compound & symmetry & case & theory & remark & result \\
\hline
gaseous WCl5(thf) & - & name: pentachloro(tetrahydrofuran)tungsten & ωB97X-D3(BJ) & - & q$_{Hirshfeld}$(W) 0.49 e; lowest Hirshfeld partial charge on any Cl atom -0.18 e; highest net charge on an individual chlorine atom from Hirshfeld population analysis -0.12 e; Hirshfeld charge on the THF ligand 0.28 e; Hirshfeld spin population on the W atom 0.74; lowest Hirshfeld spin population (N$_{α}$ − N$_{β}$) on one Cl atom 0.01 \\
α-cristobalite SiO$_{2}$(101) with a surface F concentration of 4.9 × 10¹⁴ atoms/cm² & - & etch step (*O)SiF3 + HF(g) + NH3(g) → *OH + NH3(g) + SiF4(g) (HF breaking the last Si-O back bond, with NH3 as the proton's relay; once the site has reacted with 2 HF), 1.63 nm² slab model & r2SCAN+rVV10 & the saddle covers only a later part of the step & zero-point correction to the activation barrier (from the start of the path) -0.04 eV; zero-point energy correction to the TS energy with respect to the isolated reactants 0.25 eV \\
arsenic vacancy near the interface between Al$_{2}$O$_{3}$ and In-terminated InAs(001) & - & d = 2.0 Å from interface 1 on the InAs side, upper InAs (001) face with cation termination contacting Al$_{2}$O$_{3}$, 4×In coordination & hybrid DFT (HSE06) & one site in one model; the defect moves or rebonds away from this site; a charge may be bound only by the small cell & net spin moment, q = 0 1 μ_B; minimum In–In distance across the vacancy (q = 0) 2.84 Å; largest Hirshfeld-projected spin on any one atom, an In atom, charge state 0 0.14 μ_B \\
an SnS-type monolayer of PbSnTe2 (Sn and Te above, Pb and Te below) & - & relaxed from a polar start & DFT (r2SCAN) & not checked against measurements & valence band edge referenced to the upper vacuum level -4.563 eV; E$_{CBM}$ − E$_{vac}$ (top side) -3.363 eV \\
In-Zn-O in the amorphous phase (In:Zn at. ratio 1:2) & - & O atom (bonded to 1 In and 3 Zn; 2.91 Å from the defect) at interstitial H (charge -1; as H on metal; nearest metals Zn at 1.8 Å, In at 1.9 Å, In at 2.3 Å, Zn at 2.8 Å and Zn at 3.2 Å) & DFT (r2SCAN) & not checked against measurements; a learned potential made the glass; usually not the lowest form at this charge; includes a lasting rearrangement of the glass; without the cell's charged background, about 0.2 eV higher per unit of positive charge; with the core hole its sign may differ & O 1s binding energy shift without final-state effects, relative to the O average in the defect-free film 0.35 eV; initial-state contribution to the O 1s binding energy shift, referenced to the same atom with no defect present 0.09 eV \\
AlTi & #123 & Br$_\text{i}$ defect, Br$_{2}$ partial pressure of 1 bar, provided no compound precipitates & PBEsol on rescaled r2SCAN geometries & not checked against measurements; run without spin, though r2SCAN would give the crystal moments & log10 of the bromine solubility (atoms per host atom) at 100 °C -49.1; log10 of the bromine solubility (atoms per host atom) at 400 °C -29.5; log10 of the bromine solubility (atoms per host atom) at 800 °C -20.3 \\
diamond cubic Si & Fd-3m & Ge on Si's site next to interstitial C, net spin 1 μB at charge +1 and 0 μB at charge 0 & DD-r2SCAN & such values missed their lab check & emission bandwidth at 0 K for electron capture by a center of charge +1 0.14 eV; FWHM at 0 K of the luminescence from hole capture by a centre of charge 0 0.13 eV \\
In-Ga-O in the amorphous phase (In:Ga at. ratio 1:2) & - & O atom (bonded to 4 In; 3.00 Å from the defect) at interstitial H (charge -1; as H on metal; nearest metals Ga at 1.8 Å, In at 2.1 Å, In at 2.4 Å, In at 3.3 Å and Ga at 3.5 Å) & HSE06 on r2SCAN geometries & such values missed their lab check; a learned potential made the glass; usually not the lowest form at this charge; includes a lasting rearrangement of the glass & C_Q (e²qQ/h) of ¹⁷O 4.55 MHz \\
180° domain wall on (100) in polar orthorhombic (Pca21) ZrO$_{2}$ & - & tetragonal pattern kept, polar layers shifted by half a cell, -1% biaxial strain perpendicular to the polar axis & HSE06 on r2SCAN+rVV10 geometries & not checked against measurements; no true barrier, as the top lies below an end in this method & wall-migration barrier for the entire wall advancing one step, each O staying in its own cation tetrahedron -2.3 mJ/m² \\
gas-phase dissociation Ni(OH)(iPr-amd) → Ni(iPr-amd) + OH & - & iPr-amd: N,N'-diisopropylacetamidinato & B2GP-PLYP-D3(BJ)//ωB97X-D3(BJ) & not checked against measurements & bond dissociation energy at 0 K 3.41 eV \\
zinc blende GaP & - & As$_\text{i}$ defect, q = -1, defect density 1×10²⁰ cm⁻³, without phonon-carrier scattering & PBEsol (partly with r2SCAN force constants) + T-matrix and Boltzmann transport & the same calculation in r2SCAN missed its lab check on dopants that give free carriers; the defect's scattering is probably a little low; from a small supercell, whose images affect the defect strongly & phononic thermal conductivity k$_{ph}$ at 200 K 28.0 W/mK; phononic thermal conductivity k$_{ph}$ at 400 K 17.1 W/mK; phononic thermal conductivity k$_{ph}$ at 600 K 12.8 W/mK \\
wurtzite GaN & - & Co$_\text{Ga}$ defect, BTE-RTA, T = 300 K, q = +2, n$_{def}$ = 1e20 cm⁻³, carrier-phonon scattering not included & PBEsol (partly with r2SCAN force constants) + T-matrix and Boltzmann transport & the same calculation in r2SCAN missed its lab check on dopants that give free carriers; the defect's scattering is probably a little low; the change in the bonds probably reaches beyond the atoms calculated; from a small supercell, whose images affect the defect strongly & upper cutoff frequency for 50% of the cumulative phonon thermal conductivity 2.2 THz; Λ$_{ph}$ at 50% cumulative κ$_{ph}$ 840 nm \\
zinc-blende ZnS & F-43m & vanadium (V, which isn't a vacancy) on Zn's site, in its lowest form at each charge & hybrid DFT (HSE06) & not checked against measurements & (+/0) charge transition level above the VBM 1.79 eV; pressure coefficient of the (+1/0) charge transition level with respect to the valence band edge -1 meV/GPa; pressure coefficient of the (+1/0) transition level relative to the conduction band, as depth below the CBM 64 meV/GPa \\
isolated Cr adatom on single-layer WSe$_{2}$ & - & - & r2SCAN+rVV10 & - & d$_{min}$(adatom–Se) at the saddle point of the lowest-energy hopping path 2.69 Å; height h at the TS of the most favorable hop, above the top atom of the clean surface 2.12 Å; QTAIM (Bader) charge at the saddle point of the lowest-barrier hop 0.38 e; magnitude of the adatom's Hirshfeld spin moment at the transition state of the lowest-barrier hop 5.22 μ_B \\
Si vacancy near the interface of SiO2 on Si(001) under 1.5% biaxial tension & - & 2.1 Å into Si from interface 1, 4-fold Si-coordinated site & DFT (r2SCAN) & one site in one model; shallow levels aren't counted; the defect moves or rebonds away from this site; includes a wider rearrangement of the stack; its rebonding leaves an atom further out short of a bond & equilibrium trap charge state with E$_{F}$ at E$_{v}$ of Si 0.00 e; most stable charge state for a Fermi level at the Si conduction-band edge -1 e \\
amorphous In-Zn oxide (In:Zn = 1:5) & - & Zn atom (bonded to 4 O; 2.28 Å from the defect) at interstitial H (charge +1; as a hydroxyl; nearest metals Zn at 2.2 Å, Zn at 2.3 Å, Zn at 2.4 Å, Zn at 2.5 Å and Zn at 2.6 Å) & LAK on r2SCAN geometries & such values missed their lab check; a learned potential made the glass & C_Q(⁶⁷Zn) -16.0 MHz \\